Calculated properties

We ran PBEsol on AsNb4P3 in #8 and found that its density of states N(E) averaged over approximately E_F ± 0.4 eV is 0.274 states/eV per atom.
We ran HISS on TiNbW2N4 in Amm2 and found that its density of states N(E) averaged over approximately E_F ± 0.4 eV is 0.215 states/eV per atom.